Calculated properties

Crystal & Space group & System & Functional & Remark & Isotropic hyperfine coupling constant of ¹⁷⁷Hf [MHz] & ¹⁷⁷Hf anisotropic hyperfine parameter b (A∥ = a + 2b) [MHz] \\
\hline
monoclinic HfO$_{2}$ & P2$_{1}$/c & W-for-Hf substitution, charge -1, spin 3/2, about C1 symmetry, nucleus: Hf with 7 O at 2.04 to 2.24 Å, 3.41 Å from the atom with the most spin & PBEsol on HSE06 geometries & hardly checked against measurements for such a metal; the isotropic part lacks core polarization & 6.03 & 0.13 \\